Calculated properties

TaN (tantalum nitride) [P-6m2, no. 187], V_N–O complex | RPBE on rescaled r²SCAN geometries (remark: not checked against measurements) | log₁₀ cv for 50% O trapping at 100 °C (cv in vacancies per host atom): -73.5 | log₁₀ cv for 50% O trapping at 400 °C (cv in vacancies per host atom): -41.1 | log₁₀ cv for 50% O trapping at 800 °C (cv in vacancies per host atom): -26.0
CoSi (cobalt monosilicide) [P213, no. 198], V_Co–O complex | DFT-r2SCAN (remark: not checked against measurements) | log₁₀ cv for 50% O trapping at 100 °C (cv in vacancies per host atom): -23.7 | log₁₀ cv for 50% O trapping at 400 °C (cv in vacancies per host atom): -13.4 | log₁₀ cv for 50% O trapping at 800 °C (cv in vacancies per host atom): -8.6